First-principles data

## VTi₃C₃N (space group No. 160), (11-20)-oriented surface, 7.5 Å slab
vdW-DF-cx results
remark: doubtful: it includes the strain energy of another functional's geometry
specific surface energy: 3.73 J m⁻²